Computed values

| crystal | system | method | remark | energy relative to the bulk rutile (P42/mnm) phase and free NH3 and H2O at 0 K [meV per cation] | energy of the parent bulk crystal relative to bulk rutile (P42/mnm) [meV per cation] |
|---|---|---|---|---|---|
| free-standing brookite TiO₂(100) slab with 6 cation layers | planes indexed using lattice constants 9.2, 5.4, 5.1 Å, surface oxygen replaced by NH, 1 on each face of the 28 Å² cell | one-shot HSE06 on r2SCAN+rVV10 orbitals and geometries | not checked against measurements; these methods wrongly put other TiO2 phases below rutile | 426.0 | -42.7 |